First-principles data

vdW-DF-C09 run on zinc blende CdSe (space group F-43m, cubic), +1.5% axial strain in the [001] direction finished: frequency of the lowest Γ-point optical mode (negative values denote imaginary frequencies) = 178.6 1/cm
DFT-PBE run on SnNbPb2O6 (space group P4/mmm, tetragonal) (remark: doubtful: it includes the strain energy of another functional's geometry) finished: ΔEf = -1.64 eV per atom
SevenNet-0 (machine-learned potential) run on Ge2CSe6 (space group C222, orthorhombic), at 3 GPa finished: volume = 29.3 Å3/atom
DFT-PBEsol run on NiWTi2Si4 (space group Pm, monoclinic) finished: mean density of states in a window of roughly ±0.2 eV centred on EF = 0.495 states/eV per atom